DFT results

1. wurtzite gallium nitride, complex formed by interstitial N and Mn substituting for Ga, charge 0, spin 5/2, about C1 symmetry, nucleus: Ga with 4 N at 1.93 to 1.96 Å, 3.1 Å from the atom with the most spin: PBEsol on HSE06 geometries (remark: a state with opposed spins is lower; not HSE06's ground state; the isotropic part lacks core polarization) ⁶⁹Ga isotropic hyperfine coupling 13.2 MHz, dipolar hyperfine coupling T(⁶⁹Ga) (A∥ = A_iso + 2T) 0.87 MHz
2. monoclinic gallium oxide, complex formed by Zn substituting for Ga and Hf substituting for Ga, charge +1, spin 1/2, on the Ga site with 4 O at a mean 1.84 Å and the Ga site with 6 O at a mean 2.00 Å, about C1 symmetry, nucleus: Ga with 4 O at 1.81 to 1.90 Å, 1.9 Å from the atom with the most spin: r²SCAN on HSE06 geometries (remark: the isotropic part lacks core polarization; in a test radical the isotropic part was over 25% off the all-electron value) ⁶⁹Ga isotropic hyperfine coupling -64.3 MHz, dipolar hyperfine coupling T(⁶⁹Ga) (A∥ = A_iso + 2T) -1.13 MHz
3. zinc-blende gallium arsenide, complex formed by a vacancy on the As sublattice and Ga on the As site, charge 0, spin 1/2, about C1 symmetry, nucleus: Ga with 3 As at 2.47 to 2.50 Å and 1 Ga at 2.58 Å, 2.58 Å from the atom with the most spin: HSE06 (remark: the isotropic part lacks core polarization) ⁶⁹Ga isotropic hyperfine coupling 512 MHz, dipolar hyperfine coupling T(⁶⁹Ga) (A∥ = A_iso + 2T) 36.1 MHz